Computed values

* YAlBN3 (P3m1), in the InAlBN3 lattice: DFT-r2SCAN theoretical VBM–CBM gap 2.05 eV
* CaF2-type cobalt disilicide, under biaxial strain of -2.25% in the (110) plane, other dimensions fixed: DFT-PBEsol theoretical VBM–CBM gap 0.00 eV